Q: What does r²SCAN shifted to the HSE06 gap give for Zr2ON2 (P1, no. 1)?
A: The n(589 nm) at 50° from the a axis is 2.67, the RI at 589 nm (vibration direction 33° from b) is 2.68 and the index of refraction at 589 nm for light polarized 27° from the c-axis is 2.72.

Q: What does r2SCAN give for SrPdO(AsO4) (C2/c, no. 15)?
A: The volume per atom is 14.1 Å^3/atom.